Simulation summary

When the reaction RuF5* → RuF4* + F* on Ru/Si-terminated CsCl-type RuSi(110) with 3.1 N(CH3)2 per nm² preadsorbed (0.97 nm² cell) is calculated with rev-vdW-DF2 (remark: this method missed its lab check on clean surfaces' barriers; the saddle has no imaginary mode on a rigid slab; the clean surface's value is doubtful), the energy of the transition state less that on the clean surface, both relative to the gas is -0.71 eV.
When the dissociation of adsorbed CH3CH2I into adsorbed C2H5 and I on Rh(111) with 1.9 preadsorbed Cp ligands per nm² (1.57 nm² cell) is calculated with optB88-vdW//rev-vdW-DF2 (remark: the same calculation in rev-vdW-DF2 missed its lab check on clean surfaces' barriers; the clean surface's cell may differ in width), the energy of the transition state less that on the clean surface, both relative to the gas is 0.14 eV.
When the reaction Ru(acac)2(CO)2* → Ru(CH3C(O)CC(CH3)O)(acac)(CO)2* + H* on Al-terminated RuAl(100) precovered with 14.9 Al per nm² (1.61 nm² cell, acac: acetylacetonate) is calculated with optB88-vdW//rev-vdW-DF2 (remark: the same calculation in rev-vdW-DF2 missed its lab check on clean surfaces' barriers; the layer is metastable; the clean surface was searched harder than the layer; it binds differently on the clean surface), the energy of the transition state less that on the clean surface, both relative to the gas is 3.24 eV.
When the reaction Al(CH3)2Cl* → Al(CH3)Cl* + CH3* on Al/Sc-terminated Al3Sc(111) precovered with 2.5 (MeCp) per nm² (2.03 nm² cell) is calculated with rev-vdW-DF2 (remark: this method missed its lab check on clean surfaces' barriers; the surface itself rearranges; the layer rearranges into a higher form than its reference, and a lower one may exist; may include a further rebuilding of the surface; the clean surface's cell may differ in width), the energy of the transition state less that on the clean surface, both relative to the gas is 0.65 eV.
We ran RPBE//rev-vdW-DF2 on H loss from SiH3N(CH3)2* to give SiH2N(CH3)2* and H* on the Si-terminated (111) facet of CoSi2 already carrying 9.0 Cl adatoms per nm² (1.12 nm² cell) (remark: the surface itself rearranges; the layer rearranges into a higher form than its reference, and a lower one may exist; may include a further rebuilding of the surface; the clean surface was searched harder than the layer; it binds differently on the clean surface; the clean surface's value is doubtful) and found that its energy of the transition state less that on the clean surface, both relative to the gas is 1.52 eV.
We ran r2SCAN+rVV10//rev-vdW-DF2 on I loss from SiH2I2* to give SiH2I* and I* on the Si-terminated (110) facet of Mo3Si already carrying 7.4 Br adatoms per nm² (1.35 nm² cell) (remark: the same calculation in rev-vdW-DF2 missed its lab check on clean surfaces' barriers; the layer rearranges into a higher form than its reference, and a lower one may exist; it binds differently on the clean surface) and found that its energy of the transition state less that on the clean surface, both relative to the gas is 3.21 eV.
We ran rev-vdW-DF2 on the reaction Ru(cymene)(tmm)* + O* → Ru(cymene)* + CH2C(CH2)CH2O* on Ru(0001) precovered with 5.0 O per nm² (1.59 nm² cell, cymene: p-cymene, tmm: trimethylenemethane) (remark: this method missed its lab check on clean surfaces' barriers; the clean surface's value is doubtful; DFT didn't follow the whole path; the clean surface's cell may differ in width; it binds differently on the clean surface) and found that its energy of the transition state less that on the clean surface, both relative to the gas is -0.21 eV.
We ran r2SCAN+rVV10//rev-vdW-DF2 on CH3CH2I(ads) → CH3CHI(ads) + H(ads) on Mo(110) at an I precoverage of 5.3 nm⁻² (1.12 nm² cell) (remark: the same calculation in rev-vdW-DF2 missed its lab check on clean surfaces' barriers; the barrier may be too high, as the path starts above the reactants' lowest state; the layer rearranges into a higher form than its reference, and a lower one may exist; the clean surface's value is doubtful) and found that its energy of the transition state less that on the clean surface, both relative to the gas is 1.60 eV.
We ran optB88-vdW//rev-vdW-DF2 on the reaction Cu(dmap)2* + H* → Cu(dmap)* + Hdmap* on Al-terminated θ-CuAl2(001) precovered with 16.4 H per nm² (1.83 nm² cell, Hdmap: 1-dimethylamino-2-propanol, dmap: 1-dimethylamino-2-propoxide) (remark: the same calculation in rev-vdW-DF2 missed its lab check on clean surfaces' barriers; the barrier may be far too high, as the path may not begin at the reactant's lowest pose; the surface itself rearranges; the layer rearranges into a higher form than its reference, and a lower one may exist; may include a further rebuilding of the surface; the clean surface was searched harder than the layer; the clean surface's cell may differ in width; the clean surface's value is doubtful) and found that its energy of the transition state less that on the clean surface, both relative to the gas is 3.46 eV.
When SiHCl3* → SiHCl2* + Cl* over Si-terminated tetragonal WSi2(112) in the presence of 9.6 CO per nm² (1.24 nm² cell) is calculated with rev-vdW-DF2 (remark: this method missed its lab check on clean surfaces' barriers; the layer has a lower arrangement that the search missed; the surface itself rearranges; counts from the reactant's rearranged layer; the top may be too high, as its layer is in a higher form than the reactant's; the search may have missed a lower arrangement of the layer; may include a further rebuilding of the surface; the layer is metastable; it binds differently on the clean surface), the energy of the transition state less that on the clean surface, both relative to the gas is 0.65 eV.
We ran optB88-vdW//rev-vdW-DF2 on HCl* → Cl* + H* on RhAl(110) (Al/Rh-terminated) with 8.9 O/nm² preadsorbed (1.01 nm² cell) (remark: the same calculation in rev-vdW-DF2 missed its lab check on clean surfaces' barriers; the saddle has no imaginary mode on a rigid slab; the surface itself rearranges; may include a further rebuilding of the surface; the clean surface's value is doubtful) and found that its energy of the transition state less that on the clean surface, both relative to the gas is -0.23 eV.
We ran optB88-vdW//rev-vdW-DF2 on the dissociation of IrCl(CO)3* into IrCl(CO)2* and CO* on the Al/Ir-terminated IrAl(110) surface precovered with 15.6 Ir atoms per nm² (1.02 nm² cell) (remark: the same calculation in rev-vdW-DF2 missed its lab check on clean surfaces' barriers; the barrier may be far too high, as the path may not begin at the reactant's lowest pose; the clean surface's value is doubtful) and found that its energy of the transition state less that on the clean surface, both relative to the gas is -0.62 eV.
We ran RPBE//rev-vdW-DF2 on the dissociation of adsorbed Si3H8 into adsorbed SiH3SiHSiH3 and adsorbed H on the Si-terminated (011) surface of IrSi (b < a < c setting) precovered with 5.1 F per nm² (1.57 nm² cell) (remark: the saddle is mainly another motion than the bond's breaking; the clean surface's value is doubtful) and found that its energy of the transition state less that on the clean surface, both relative to the gas is 0.04 eV.
When the reaction SiH3N(CH3)2* → SiH2N(CH3)2* + H* on Si-terminated C54-TiSi2(111) precovered with 3.9 (Cp) per nm² (1.82 nm² cell) is calculated with optB88-vdW//rev-vdW-DF2 (remark: the same calculation in rev-vdW-DF2 missed its lab check on clean surfaces' barriers; the layer has a lower arrangement that the search missed; getting through the layer probably has a higher barrier; it binds differently on the clean surface; the clean surface's cell may differ in width), the energy of the transition state less that on the clean surface, both relative to the gas is 1.13 eV.
When the reaction AlH3(N(CH3)3)* → AlH3* + N(CH3)3* on Al/Ni-terminated NiAl(110) precovered with 1.2 iPr-amd per nm² (1.64 nm² cell, iPr-amd: N,N'-diisopropylacetamidinate) is calculated with RPBE//rev-vdW-DF2 (remark: only an estimate, as no saddle converged; the clean surface's cell may differ in width; the clean surface's value is doubtful), the energy of the transition state less that on the clean surface, both relative to the gas is 0.72 eV.
When the dissociation of adsorbed SiH3N(CH3)2 into adsorbed N(CH3)2 and SiH3 on Si-terminated NiSi2(111) with 8.7 preadsorbed Cl atoms per nm² (1.15 nm² cell) is calculated with RPBE//rev-vdW-DF2 (remark: the surface itself rearranges; it binds differently on the clean surface; the clean surface's value is doubtful), the energy of the transition state less that on the clean surface, both relative to the gas is 4.21 eV.
We ran optB88-vdW//rev-vdW-DF2 on the reaction SiH3Cl* → SiH3* + Cl* on Si-terminated NbSi2(10-12) precovered with 3.9 N(CH3)2 per nm² (1.53 nm² cell) (remark: the same calculation in rev-vdW-DF2 missed its lab check on clean surfaces' barriers; the layer rearranges into a higher form than its reference, and a lower one may exist; only an estimate, as no saddle converged; it binds differently on the clean surface) and found that its energy of the transition state less that on the clean surface, both relative to the gas is 0.67 eV.
We ran RPBE//rev-vdW-DF2 on the reaction Ir(MeCp)(chd)* → Ir(cyclo[CH2CHCHCHCHCH])(MeCp)* + H* on Ir(211) precovered with 7.7 CO per nm² (1.82 nm² cell, chd: 1,3-cyclohexadiene) (remark: the clean surface's value is doubtful; it binds differently on the clean surface) and found that its energy of the transition state less that on the clean surface, both relative to the gas is 4.56 eV.
We ran r2SCAN+rVV10//rev-vdW-DF2 on Si3H8(ads) → SiH3SiH2SiH2(ads) + H(ads) on MoSi2(112) (tetragonal, Si termination, Cl precoverage 8.1 nm⁻²) (1.24 nm² cell) (remark: the same calculation in rev-vdW-DF2 missed its lab check on clean surfaces' barriers; the layer has a lower arrangement that the search missed; the surface itself rearranges; the layer rearranges into a higher form than its reference, and a lower one may exist; may include a further rebuilding of the surface; it binds differently on the clean surface) and found that its energy of the transition state less that on the clean surface, both relative to the gas is 1.30 eV.
When the reaction AlI3* → AlI2* + I* on Al-terminated γ-TiAl(110) precovered with 17.5 Al per nm² (1.37 nm² cell) is calculated with rev-vdW-DF2 (remark: this method missed its lab check on clean surfaces' barriers; the clean surface's value is doubtful), the energy of the transition state less that on the clean surface, both relative to the gas is 0.68 eV.
When the reaction SiHCl3* → SiHCl2* + Cl* on Si-terminated MnP-type RhSi(011) (axes b < a < c) precovered with 3.8 CH2CHCH2 per nm² (1.58 nm² cell) is calculated with rev-vdW-DF2 (remark: this method missed its lab check on clean surfaces' barriers; the layer has a lower arrangement that the search missed; the layer rearranges into a higher form than its reference, and a lower one may exist; the clean surface's value is doubtful; the saddle is mainly another motion than the bond's breaking; it binds differently on the clean surface; further bonds break past the saddle), the energy of the transition state less that on the clean surface, both relative to the gas is 0.42 eV.
When the reaction Co(iPr-dad)2* → Co(CH3CH(CH3)NCHCNCH(CH3)CH3)(iPr-dad)* + H* on Co/Si-terminated CoSi(100) precovered with 10.2 H per nm² (1.56 nm² cell, iPr-dad: 1,4-diisopropyl-1,4-diazabutadiene) is calculated with r2SCAN+rVV10//rev-vdW-DF2 (remark: the same calculation in rev-vdW-DF2 missed its lab check on clean surfaces' barriers; the slab's lower magnetic state isn't used; it binds differently on the clean surface), the energy of the transition state less that on the clean surface, both relative to the gas is 1.82 eV.
We ran rev-vdW-DF2 on the reaction TaI2* → TaI* + I* on Al-terminated Al3Ta(110) precovered with 9.3 C per nm² (1.4 nm² cell) (remark: this method missed its lab check on clean surfaces' barriers; the layer has a lower arrangement that the search missed; the surface itself rearranges; counts from the reactant's rearranged layer; the top may be too high, as its layer is in a higher form than the reactant's; the search may have missed a lower arrangement of the layer; may include a further rebuilding of the surface) and found that its energy of the transition state less that on the clean surface, both relative to the gas is -1.91 eV.
We ran optB88-vdW//rev-vdW-DF2 on the reaction Si3H8* → SiH3SiH2* + SiH3* on Si-terminated PtSi(011) (axes b < a < c) precovered with 5.1 F per nm² (1.58 nm² cell) (remark: the same calculation in rev-vdW-DF2 missed its lab check on clean surfaces' barriers; the barrier may be too high, as the path starts above the reactants' lowest state; the surface itself rearranges; the layer rearranges into a higher form than its reference, and a lower one may exist; the clean surface was searched harder than the layer) and found that its energy of the transition state less that on the clean surface, both relative to the gas is 2.59 eV.